Relaxed structures from a DFT study of Cu on In's site at the P core of the perfect 60° dislocation in InP (F-43m)

They can include metastable forms and reference structures, such as a clean host or a free molecule. Learned potentials proposed many of the starting structures, and made any amorphous part.

The defect in the dipole's cell (CuIn287P288), relaxed in r2SCAN:
576
Lattice="19.6787 -20.5315 -0.9592 23.5939 20.5315 0.4259 0 0 16.707" pbc="T T T"
P 25.748 -0.469 -0.316
P 23.923 -3.844 -0.031
In 19.034 -2.969 -0.032
In 26.336 -2.987 -0.031
P 21.705 -7.252 0.141
In 24.112 -6.406 0.112
P 16.687 -3.873 0.068
P 31.575 -3.559 0.106
P 21.532 -17.531 0.196
In 23.99 -16.656 0.181
P 24.142 -14.086 0.223
In 26.591 -13.264 0.232
P 26.643 -10.671 0.206
In 21.777 -9.815 0.206
In 29.073 -9.793 0.237
P 29.087 -7.178 0.158
In 16.895 -6.418 0.215
In 31.516 -6.216 0.206
In 16.817 -16.685 0.253
P 16.955 -14.13 0.321
In 19.35 -13.24 0.252
P 19.377 -10.681 0.258
In 14.621 -9.861 0.38
P 14.543 -7.33 0.391
In 11.981 -3.069 0.431
In 34.211 -2.888 0.407
P 12.242 -10.722 0.517
In 9.785 -6.53 0.579
P 42.187 -0.464 0.566
In 37.491 0.434 0.602
P 7.394 -7.308 0.724
P 9.688 -4.015 0.657
P 35.014 -0.413 0.682
In 5.502 -2.899 0.824
P 38.009 2.955 0.754
In 33.447 4.06 0.929
In 35.857 7.293 0.873
P 6.399 -0.444 1.001
P 33.439 6.566 0.987
In 1.384 0.458 1.075
P 31.09 3.174 1.062
In 31.013 10.704 1.077
In 9.092 0.392 1.152
P 9.289 2.95 1.164
In 28.659 7.357 1.162
P 28.619 9.882 1.187
In 11.825 3.708 1.344
P 11.784 6.323 1.293
P 26.309 6.427 1.3
P 21.494 9.825 1.34
P 14.214 9.856 1.275
In 16.652 10.692 1.334
In 23.894 10.707 1.296
P 16.735 13.272 1.33
P 23.979 13.263 1.324
In 26.378 14.175 1.261
P 26.653 16.721 1.335
In 26.441 3.883 1.361
P 19.116 6.405 1.399
In 14.201 7.248 1.35
In 21.521 7.264 1.376
In 19.185 14.103 1.36
P 19.424 16.663 1.423
In 21.89 17.552 1.418
P 16.852 2.98 1.485
P 24.1 2.964 1.483
In 19.263 3.842 1.499
P 14.909 -0.513 1.631
P 29.311 -0.416 1.737
In 17.269 0.438 1.702
In 24.515 0.432 1.738
P 22.148 -0.456 1.764
In 22.652 -2.984 2.031
In 31.423 0.853 2.03
P 20.266 -3.842 2.073
P 27.672 -3.797 2.093
In 15.475 -3.007 2.134
In 30.116 -2.89 2.134
P 25.369 -7.241 2.212
In 20.48 -6.396 2.222
In 27.792 -6.375 2.23
P 17.949 -17.57 2.33
In 20.368 -16.658 2.284
P 20.528 -14.097 2.336
In 22.946 -13.23 2.31
P 22.99 -10.662 2.297
P 30.276 -10.702 2.343
In 18.188 -9.821 2.35
In 25.414 -9.819 2.287
P 18.1 -7.27 2.302
P 32.731 -7.147 2.319
In 15.81 -13.242 2.418
P 15.809 -10.703 2.455
In 13.34 -6.483 2.477
In 35.207 -6.38 2.456
P 13.186 -3.954 2.47
P 35.402 -3.802 2.502
In 11.033 -9.881 2.597
P 10.98 -7.364 2.642
In 37.927 -2.99 2.554
P 38.592 -0.486 2.68
In 41.052 0.428 2.654
In 6.282 -6.422 2.841
In 34.059 0.68 2.809
In 8.774 -3.144 2.875
In 36.955 3.916 2.855
P 37.016 6.442 2.944
P 6.377 -3.884 2.96
P 34.56 3.162 2.994
P 2.602 -0.43 3.119
In 5.137 0.432 3.084
In 32.255 7.381 3.087
P 32.21 9.894 3.15
P 5.521 2.99 3.215
In 29.913 4.046 3.162
P 29.866 6.556 3.237
In 8.018 3.785 3.262
P 8.117 6.377 3.287
In 27.447 10.734 3.29
P 27.483 13.271 3.348
P 9.594 -0.732 3.377
In 10.566 7.214 3.371
In 25.112 7.287 3.393
P 17.868 9.827 3.427
P 25.069 9.836 3.379
In 20.29 10.68 3.43
In 13.004 10.762 3.351
P 20.381 13.244 3.443
In 22.803 14.126 3.419
In 25.51 17.598 3.425
P 13.145 2.872 3.458
P 27.64 3.014 3.456
In 15.56 3.81 3.549
P 15.455 6.393 3.454
P 22.733 6.402 3.467
In 17.878 7.252 3.479
P 23.068 16.679 3.484
In 13.607 0.307 3.639
P 20.508 2.976 3.607
In 22.889 3.848 3.559
P 18.529 -0.443 3.831
In 20.907 0.434 3.821
In 28.066 0.504 3.787
P 25.745 -0.464 3.865
P 23.921 -3.84 4.145
In 19.036 -2.966 4.141
In 26.335 -2.983 4.146
P 16.69 -3.87 4.238
P 21.704 -7.248 4.317
P 29.086 -7.18 4.337
In 24.111 -6.403 4.288
P 31.574 -3.56 4.283
P 21.541 -17.535 4.358
In 16.819 -16.687 4.426
In 24.002 -16.675 4.351
P 24.146 -14.1 4.392
In 26.591 -13.268 4.414
In 19.35 -13.239 4.429
P 19.378 -10.679 4.434
P 26.643 -10.674 4.383
In 21.777 -9.811 4.382
In 29.073 -9.795 4.42
In 16.893 -6.415 4.387
In 31.515 -6.217 4.385
P 16.957 -14.133 4.493
In 14.617 -9.854 4.547
P 14.538 -7.322 4.55
P 11.472 -0.683 4.513
In 12.079 -3.137 4.622
In 34.211 -2.889 4.583
P 12.232 -10.703 4.666
P 42.21 -0.466 4.718
In 9.815 -6.624 4.78
In 37.492 0.43 4.774
P 7.401 -7.33 4.91
P 9.8 -4.135 4.921
P 35.014 -0.414 4.856
P 38.012 2.951 4.925
In 35.854 7.309 5.037
In 5.365 -2.925 5.078
In 33.448 4.065 5.102
In 1.416 0.453 5.207
P 31.092 3.175 5.236
P 33.438 6.571 5.157
P 6.079 -0.442 5.287
In 28.656 7.35 5.341
In 31.009 10.686 5.259
In 8.583 0.419 5.399
P 9.224 2.922 5.389
P 28.614 9.873 5.367
In 11.795 3.631 5.517
In 26.438 3.879 5.539
P 11.774 6.274 5.47
P 26.305 6.423 5.478
In 14.186 7.227 5.526
P 14.208 9.841 5.452
P 21.486 9.819 5.518
In 16.647 10.684 5.51
In 23.885 10.698 5.474
P 16.733 13.267 5.505
P 23.955 13.253 5.507
In 19.184 14.101 5.533
In 26.348 14.158 5.451
P 26.553 16.707 5.539
P 19.113 6.401 5.577
In 21.518 7.259 5.554
P 19.43 16.661 5.592
In 21.9 17.551 5.575
P 16.853 2.972 5.669
P 24.095 2.962 5.662
In 19.259 3.839 5.678
P 14.934 -0.528 5.811
P 29.313 -0.415 5.912
In 17.275 0.428 5.892
In 24.506 0.431 5.92
P 22.136 -0.455 5.953
In 22.649 -2.983 6.209
In 31.425 0.854 6.206
P 20.263 -3.839 6.25
P 27.671 -3.796 6.269
In 15.501 -3.005 6.325
In 30.116 -2.89 6.311
P 25.367 -7.241 6.388
In 20.477 -6.394 6.399
In 27.79 -6.375 6.407
P 17.951 -17.573 6.502
In 20.372 -16.666 6.455
P 20.528 -14.103 6.508
In 22.947 -13.235 6.48
P 22.988 -10.665 6.47
P 30.275 -10.719 6.52
In 18.186 -9.819 6.525
In 25.411 -9.82 6.464
P 18.097 -7.267 6.478
P 32.731 -7.154 6.495
In 15.812 -13.248 6.59
P 15.81 -10.71 6.618
In 35.206 -6.384 6.632
In 13.358 -6.519 6.665
P 13.236 -4.001 6.68
P 35.404 -3.806 6.675
In 37.931 -2.992 6.725
In 11.043 -9.927 6.782
P 11.007 -7.42 6.845
P 38.6 -0.488 6.849
In 41.064 0.424 6.813
In 6.279 -6.44 7.021
In 8.774 -3.176 7.042
In 34.062 0.679 6.984
In 36.957 3.912 7.023
P 6.374 -3.907 7.145
P 37.016 6.439 7.103
P 34.561 3.162 7.166
P 2.466 -0.428 7.335
In 29.912 4.038 7.337
In 32.254 7.366 7.264
P 32.211 9.878 7.328
In 4.932 0.467 7.37
P 5.485 2.998 7.415
P 29.864 6.546 7.414
P 9.526 -0.744 7.502
In 7.992 3.794 7.485
P 8.104 6.382 7.478
In 10.564 7.189 7.549
In 27.44 10.725 7.469
In 13 10.752 7.528
P 27.477 13.261 7.527
P 13.125 2.848 7.636
P 27.638 3.008 7.632
P 15.442 6.379 7.631
P 22.726 6.395 7.646
In 25.105 7.28 7.571
P 17.857 9.815 7.605
P 25.062 9.829 7.557
In 20.278 10.67 7.607
P 20.363 13.234 7.622
In 22.78 14.115 7.602
In 25.434 17.592 7.639
In 15.537 3.794 7.723
In 22.881 3.842 7.739
In 17.865 7.24 7.656
P 23.013 16.67 7.671
In 13.546 0.274 7.776
P 20.498 2.971 7.788
P 25.744 -0.468 8.041
P 18.501 -0.446 8.039
In 20.885 0.43 8.013
In 28.066 0.498 7.962
P 23.917 -3.843 8.323
In 19.044 -2.965 8.326
In 26.332 -2.987 8.323
P 16.702 -3.867 8.434
P 21.522 -17.53 8.543
In 23.98 -16.653 8.549
P 21.699 -7.252 8.494
P 29.087 -7.182 8.51
In 24.107 -6.406 8.465
P 31.577 -3.561 8.458
In 16.821 -16.689 8.602
P 24.137 -14.083 8.572
In 26.585 -13.26 8.605
In 19.35 -13.244 8.605
P 19.372 -10.682 8.611
P 26.64 -10.668 8.56
In 21.774 -9.816 8.558
In 29.073 -9.798 8.593
In 16.9 -6.414 8.572
In 31.516 -6.218 8.56
P 16.954 -14.132 8.672
In 14.631 -9.889 8.724
P 14.562 -7.363 8.726
P 11.403 -0.674 8.671
P 12.252 -10.752 8.838
In 12.047 -3.128 8.764
In 34.216 -2.888 8.758
P 42.154 -0.469 8.912
In 37.504 0.432 8.947
In 9.811 -6.646 8.951
P 35.024 -0.413 9.03
P 7.397 -7.349 9.087
P 9.791 -4.16 9.089
P 38.011 2.957 9.102
In 35.862 7.268 9.211
In 5.344 -2.93 9.252
In 33.447 4.052 9.277
P 33.438 6.556 9.333
In 1.334 0.467 9.43
P 31.09 3.164 9.41
In 31.008 10.668 9.435
P 6.018 -0.448 9.471
In 28.652 7.341 9.517
P 28.61 9.863 9.543
In 8.561 0.345 9.58
P 9.192 2.872 9.58
P 14.201 9.826 9.63
In 26.337 14.151 9.627
In 11.747 3.585 9.688
In 26.436 3.873 9.715
P 11.762 6.243 9.653
P 26.302 6.416 9.654
In 14.169 7.208 9.702
In 21.504 7.247 9.731
P 21.475 9.808 9.695
In 16.638 10.673 9.689
In 23.874 10.69 9.651
P 23.943 13.245 9.683
P 16.724 13.257 9.684
In 19.173 14.093 9.715
P 26.534 16.697 9.716
P 16.82 2.956 9.85
P 24.094 2.957 9.837
P 19.098 6.385 9.754
P 19.407 16.655 9.776
In 21.868 17.546 9.771
In 19.235 3.82 9.857
P 14.803 -0.532 10.063
P 22.138 -0.461 10.127
P 29.313 -0.42 10.087
In 17.184 0.405 10.085
In 24.507 0.426 10.096
P 20.262 -3.843 10.438
P 27.671 -3.799 10.444
In 22.648 -2.989 10.391
In 31.429 0.843 10.375
In 15.498 -2.991 10.508
In 30.117 -2.894 10.485
In 20.368 -16.666 10.645
P 22.987 -10.664 10.649
In 25.41 -9.818 10.641
P 25.367 -7.241 10.564
In 20.477 -6.398 10.58
In 27.79 -6.377 10.581
P 17.946 -17.573 10.685
P 20.527 -14.103 10.689
In 22.945 -13.234 10.667
P 30.273 -10.72 10.693
In 18.184 -9.821 10.706
P 18.095 -7.268 10.664
P 32.728 -7.156 10.671
In 15.81 -13.248 10.774
P 15.805 -10.708 10.816
In 13.364 -6.566 10.822
In 35.203 -6.385 10.81
P 13.252 -4.048 10.783
In 11.051 -9.985 10.942
P 35.399 -3.806 10.856
In 37.923 -2.991 10.912
P 11.023 -7.488 10.986
P 38.588 -0.487 11.037
In 41.048 0.426 11.018
In 6.266 -6.456 11.191
In 8.719 -3.195 11.177
In 34.066 0.676 11.158
In 36.957 3.911 11.207
P 6.329 -3.933 11.317
P 34.56 3.16 11.345
P 37.014 6.438 11.297
In 32.251 7.348 11.438
P 2.449 -0.43 11.513
In 29.911 4.027 11.513
P 32.209 9.857 11.503
In 4.924 0.468 11.582
P 5.476 3.003 11.585
P 29.859 6.535 11.59
In 27.431 10.714 11.642
In 8 3.758 11.705
P 8.1 6.366 11.65
In 10.548 7.187 11.72
In 25.101 7.274 11.746
P 25.054 9.821 11.731
In 12.997 10.75 11.703
P 27.465 13.247 11.699
P 9.223 -0.76 11.802
P 27.636 3.003 11.808
P 15.427 6.36 11.809
P 22.722 6.39 11.82
In 17.854 7.227 11.833
P 17.851 9.804 11.782
In 20.273 10.663 11.785
P 20.36 13.228 11.8
In 22.778 14.112 11.782
In 25.433 17.594 11.823
P 13.063 2.843 11.853
In 15.505 3.773 11.908
In 22.88 3.836 11.912
P 23.011 16.667 11.852
P 20.497 2.965 11.959
In 13.506 0.312 12.125
In 28.068 0.495 12.138
P 18.496 -0.453 12.197
P 25.747 -0.472 12.215
In 20.881 0.424 12.18
P 23.922 -3.845 12.5
In 19.029 -2.97 12.51
In 26.336 -2.989 12.499
In 24.111 -6.408 12.642
P 16.679 -3.865 12.621
P 31.575 -3.561 12.635
P 21.527 -17.535 12.728
In 23.988 -16.666 12.724
P 26.641 -10.669 12.737
In 21.776 -9.816 12.737
P 21.703 -7.253 12.671
P 29.087 -7.181 12.686
In 31.515 -6.218 12.735
In 16.818 -16.688 12.784
P 24.143 -14.091 12.754
In 26.592 -13.262 12.772
In 19.349 -13.243 12.784
P 19.375 -10.683 12.789
In 29.072 -9.795 12.765
In 16.886 -6.413 12.752
P 11.203 -0.919 12.769
P 16.955 -14.133 12.853
In 14.616 -9.863 12.916
P 14.536 -7.33 12.933
In 12.041 -3.355 12.873
In 34.21 -2.888 12.937
P 12.236 -10.725 13.045
In 9.81 -6.799 13.094
P 9.777 -4.335 13.129
P 42.175 -0.467 13.102
In 37.492 0.432 13.133
P 35.014 -0.413 13.211
P 7.376 -7.391 13.251
P 38.009 2.954 13.284
In 5.359 -2.829 13.402
In 35.858 7.29 13.403
In 33.448 4.056 13.458
P 33.438 6.562 13.515
P 6.16 -0.395 13.597
Cu 8.337 0.445 13.572
In 1.371 0.455 13.633
P 31.091 3.17 13.591
In 30.99 10.633 13.608
P 9.128 2.665 13.723
In 28.646 7.326 13.692
P 28.594 9.845 13.717
P 11.749 6.247 13.823
P 26.295 6.41 13.831
P 14.2 9.826 13.805
In 23.883 10.698 13.827
In 26.351 14.17 13.799
In 11.605 3.59 13.866
In 26.434 3.868 13.891
P 19.106 6.391 13.929
In 14.161 7.206 13.878
In 21.512 7.253 13.906
P 21.484 9.814 13.871
In 16.638 10.674 13.864
P 16.727 13.259 13.86
P 23.958 13.253 13.859
In 19.176 14.096 13.892
P 26.567 16.715 13.89
P 16.838 2.962 14.017
P 24.092 2.954 14.013
In 19.25 3.828 14.028
P 19.416 16.657 13.956
In 21.881 17.549 13.956
In 17.223 0.415 14.248
P 14.837 -0.516 14.251
P 22.142 -0.463 14.294
P 29.313 -0.418 14.266
In 24.51 0.424 14.268
P 20.266 -3.847 14.609
P 27.673 -3.798 14.622
In 22.651 -2.989 14.564
In 31.425 0.85 14.56
P 25.369 -7.241 14.742
In 15.452 -3.007 14.688
In 30.117 -2.892 14.663
P 10.018 -0.755 14.681
In 20.368 -16.662 14.82
In 22.947 -13.233 14.839
P 22.99 -10.663 14.826
In 25.413 -9.818 14.817
P 18.097 -7.271 14.834
P 32.73 -7.15 14.847
In 20.479 -6.4 14.754
In 27.792 -6.376 14.758
P 17.947 -17.571 14.864
P 20.528 -14.1 14.867
P 30.274 -10.706 14.87
In 18.186 -9.822 14.881
In 15.809 -13.245 14.951
P 15.807 -10.706 14.989
In 13.336 -6.499 15.035
In 35.206 -6.381 14.986
P 13.169 -3.969 15.043
P 35.4 -3.804 15.033
In 8.887 -3.117 15.131
In 37.925 -2.99 15.089
In 11.041 -9.927 15.157
P 10.992 -7.418 15.221
P 38.589 -0.485 15.215
In 41.05 0.428 15.195
In 6.305 -6.4 15.343
In 34.06 0.679 15.34
P 6.47 -3.864 15.402
In 36.955 3.914 15.386
P 34.56 3.162 15.525
P 37.015 6.44 15.477
In 32.254 7.364 15.621
P 2.535 -0.432 15.708
In 5.058 0.448 15.684
In 8.009 3.758 15.727
In 29.913 4.037 15.692
P 32.209 9.875 15.686
P 5.493 2.999 15.773
P 8.109 6.364 15.824
P 29.863 6.545 15.769
In 27.45 10.739 15.817
In 10.552 7.206 15.883
In 25.111 7.287 15.923
P 25.072 9.837 15.908
In 13.001 10.757 15.876
P 27.503 13.278 15.865
P 13.12 2.928 15.976
P 27.638 3.008 15.986
P 15.451 6.398 15.982
P 22.731 6.4 15.997
In 17.876 7.251 16.008
P 17.865 9.824 15.958
In 20.287 10.676 15.961
P 20.374 13.24 15.976
In 22.794 14.121 15.957
P 23.04 16.674 16.033
In 25.469 17.6 15.997
P 20.506 2.973 16.135
In 15.553 3.82 16.071
In 22.888 3.846 16.089
In 13.564 0.411 16.268
In 20.902 0.432 16.349
In 28.068 0.499 16.315
P 18.523 -0.448 16.359
P 11.213 -0.651 16.537
